Calculated properties

DFT-r2SCAN gives the recoil ejection of Br from the surface of initially bare Cu(110), then modified (added Br: 8.4 per nm²) (kick along the outward normal to the Br atom, which has 2 Br-Cu bonds to the surface and is outermost, 0.72 nm² cell at 0 K) a mean length of its Br-Cu bonds to the surface (before the kick) of 2.43 Å, a Bader charge of the kicked Br (before the kick) of -0.44 e and a mean Bader charge of the Cu bonded to it (before the kick) of 0.25 e.